Computed values

SnSb2Te4 (R-3m) was studied in r2SCAN+rVV10, where its reciprocal of the direction-averaged inverse hole effective mass equals 0.120 m0.
Within DFT (r2SCAN), the (110) Nb2TaCN2 surface (I4mm) (4.4 Å thick film) is found to have a calculated VBM–CBM gap of 0.0 eV.
Within DFT (r2SCAN), a neutral N interstitial defect in HfTa2Si6 (C222) (36-atom simulation cell) is found to have a max. displacement of host atoms of 0.297 Å.
BaSrTiPbO6 (Pmm2) was studied in DFT-PBE, where its max. Γ phonon freq. (computed cell) equals 703.6 cm⁻¹.
A neutral W vacancy (site 2 of 3) in W3MoO12 (P4mm) (32-atom cell) was studied in DFT-PBEsol, where its calculated max. energy gap near E_F equals 0.454 eV and its calculated E_LUMO − E_HOMO equals 0.000 eV.
A (100)-cut slab of Al2O3 (film thickness ~12 Å) was studied in LAK, where its IP equals 7.3 eV.
TaNb3N4 (Imm2) was studied in DFT-PBEsol, where its average volume per atom equals 10 A^3/atom.
Within hybrid DFT (HSE06), a substitutional Fe impurity at the Al site (site 3 of 3) in InAlPSb (P1) (1 of 6 replaced) (remark: doubtful: the moment doesn't fit the electron count, so bands are partly filled on this k-mesh) is found to have a calculated max. energy gap near E_F of 0.261 eV, a calculated E_LUMO − E_HOMO of 0.000 eV, a M_tot per cell of 4 Bohr magnetons and a max. atomic spin moment m_s of 3.446 Bohr magnetons.
Within revTPSS, the (11-20) LiCoO2 surface (P63mc) (4.3 Å thick film) (remark: doubtful: it includes the strain energy of another functional's geometry) is found to have a γ_surf of 2.3 J/m2.
Within MACE-MPA-0 (machine-learned potential), In2Al8P5SbAs4 (Cm) is found to have a polycrystalline shear modulus in the Voigt-Reuss-Hill approximation of 34.77 GPa, an E_VRH of 90.95 GPa, a max. Γ phonon freq. (computed cell) of 417.7 cm⁻¹, an energy relative to the composition-weighted average of In2Al8P5Sb5 and In2Al8P5As5 in their Cm forms of 4.046 meV/atom, a polycrystalline Poisson's ratio ν (Hill average) of 0.308 and a hardness (Vickers, empirical estimate) of 5.251 GPa.
Within PET-OMat-S (machine-learned potential), the (10-10) TaN surface (P-62m) (12.1 Å thick film) is found to have a γ_surf of 2.1 J/m2.
Neutral antisite Te on the Al sublattice (site 1 of 2) in defect chalcopyrite CdAl2Te4 (35-atom simulation cell) was studied in HSE06@PBE, where its calculated E_LUMO − E_HOMO equals 0.617 eV and its max. atomic spin moment m_s equals 0.159 Bohr magnetons.